Compound	Symmetry	Case	Method	Remark	Maximum zone-center phonon frequency (no LO-TO splitting) [cm⁻¹]
trigonal Bi₂In₂Se₅	P3̄m1	-4.5% (0001) biaxial strain	SevenNet-0+D3(BJ) (machine-learned potential)	without LO-TO splitting	173
trigonal Zn₂Ni₂MoTi	P3̄m1	-	SevenNet-0 (machine-learned potential)	without LO-TO splitting	226
trigonal Zn₂CdSe₃	P3m1	-	PET-OMAD-S (machine-learned potential)	without LO-TO splitting	224
tetragonal ZnCu₃Sc₂Mg₂	P4̄m2	-	GGA-PBEsol	without LO-TO splitting	282
monoclinic Ca₄SOF₄	C2/m	-	SevenNet-0 (machine-learned potential)	without LO-TO splitting	346
trigonal GaCu₂ScO₄	P3̄m1	+0.75% (0001) biaxial strain	r²SCAN	without LO-TO splitting	754
orthorhombic Na₃PSe₄	Pmn2₁	-	HSE06	without LO-TO splitting	456
orthorhombic AuCs₂As	Cmcm	-	MACE-MPA-0 (machine-learned potential)	doubtful: it relaxed to a cell whose proportions differ from the given one's by over 8%; without LO-TO splitting	194
tetragonal BiY₂O₂	I4/mmm	(100) plane strained biaxially by +2.4%, remaining dimensions unchanged	SevenNet-l3i5 (machine-learned potential)	without LO-TO splitting	470
tetragonal Tl₂GeS	I4̄2d	-	GGA-PBEsol	without LO-TO splitting	210
Pd2B	Pnnm	+2% uniaxial strain along [001]	GGA-PBEsol	without LO-TO splitting	585
Fe3Ni	P63/mmc	-	MEAM (force field)	not the ground state; without LO-TO splitting	264
rhombohedral LuTeF	R3̄m	-	PET-MAD-S 1.6 (machine-learned potential)	without LO-TO splitting	422
orthorhombic Ga₄Ca₂Sr	Immm	+1.2% (001) biaxial strain	GGA-PBEsol	doubtful: the k-mesh, or the interpolation on it, may be too coarse; without LO-TO splitting	205
tetragonal PtTa	P4/nmm	-3% (100) biaxial strain	r²SCAN	without LO-TO splitting	187
SrCaMgPSb	Cmc21	-	GGA-PBEsol	without LO-TO splitting	311
SnCSi	P3m1	-	r²SCAN	without LO-TO splitting	660
monoclinic AlPO₄	P2₁	(001) plane strained biaxially by +2.4%, remaining dimensions unchanged	HSE06	without LO-TO splitting	1282
monoclinic Sn₃Ba₂O₈	C2/m	+1.5% (001) biaxial strain	HSE06	without LO-TO splitting	627
rhombohedral ZnFr₄As₂	R3̄m	at the lattice parameters of Fr₄ZnP₂	r²SCAN	without LO-TO splitting	334
tetragonal InRhIrTi	I4̄m2	-	PET-OMat-S (machine-learned potential)	without LO-TO splitting	233
tetragonal Ga₂CdNb	P4/mmm	-	optB88-vdW	without LO-TO splitting	207
orthorhombic Mn₂Ba₃O₅	Immm	-	CHGNet 0.3.0 (machine-learned potential)	not the ground state; doubtful: it relaxed to a cell whose proportions differ from the given one's by over 8%; without LO-TO splitting	437
tetragonal TlLi₂PO₄	I4̄2m	-	r2SCAN+D4	without LO-TO splitting	988